Computed values

Formula; Symmetry; Method; Result
Ca2Ir2GaAl3; Cm; r2SCAN meta-GGA; "elastic constant (C11) 88.0 GPa; elastic constant (C12) 18.0 GPa; elastic constant (C13) 28.8 GPa; elastic constant (C22) 155 GPa; elastic constant (C23) 70.5 GPa; elastic constant (C33) 122 GPa"
TiFe5Al4; P4/mmm; r2SCAN meta-GGA; "nearest neighbours (Fe–Al) 2.47 Å; nearest neighbours (Ti–Fe) 2.51 Å"
SrMg4Pd2; P42/mnm; r2SCAN meta-GGA; volume 21.9 Å³/atom
LaRh6Sb4; P-6m2; r2SCAN meta-GGA; "states at the Fermi level per eV per atom of its element (La 5d) 0.47; states at the Fermi level per eV per atom of its element (La 4f) 0.047; states at the Fermi level per eV per atom of its element (Rh 4d) 0.62; states at the Fermi level per eV per atom of its element (Sb 5s) 0.019; states at the Fermi level per eV per atom of its element (Sb 5p) 0.29"
CaLa5In6; Cmmm; r2SCAN meta-GGA; "electrons per atom (filled shells, In 5p) 2.1; band centre from the Fermi level (filled shells, In 5p) -1.49 eV"
ScAg2; Cmcm; r2SCAN meta-GGA; "unscreened plasma energy of free electrons 4.56 eV; least unscreened plasma energy over polarisations 3.85 eV; lowest plasmon 10.12 eV; plasmonic quality −ε1/ε2 at 633 nm 0.38; sunlight absorbed by an opaque piece 41 %; daylight through a 10 nm film 41 %"
Ca2RuGa; R3m; r2SCAN+rVV10; "plasma frequency 3.56 eV; rms Fermi velocity 4.40 ×10⁵ m/s; resistivity times mean free path 19.7 ×10⁻¹⁶ Ω m²; lowest plasma frequency 2.91 eV; highest plasma frequency 3.85 eV; resistivity times mean free path along best axis 17.8 ×10⁻¹⁶ Ω m²"
ZrPd6Pt2; C2/m; r2SCAN meta-GGA; "mean Bader charge (Zr) 1.88 e; mean Bader charge (Pd) -0.13 e; mean Bader charge (Pt) -0.55 e"